r2SCAN+rVV10 gives a surface N atom (bonded to 2 H and Si, and to Ga of the adsorbate; donating 2 H bonds to N; 0.1 Å below the adsorbate-free surface's top heavy atom) beside intact adsorbed GaCl3 on (0001)-oriented β-Si3N4 with surface concentrations of 6.0 × 10¹⁴ NH2/cm² and 6.0 × 10¹⁴ NH/cm² (at a coverage of 0.67/nm²) a min. N-H bond distance of 1.03 Å, a d_max(N–H) of 1.04 Å, an internuclear distance of the nitrogen-silicon bond of 1.80 Å, a distance from surface N to the bonded Ga atom of the adsorbate of 1.97 Å and a shortest H···acceptor distance for H-bonds donated to N of 1.84 Å.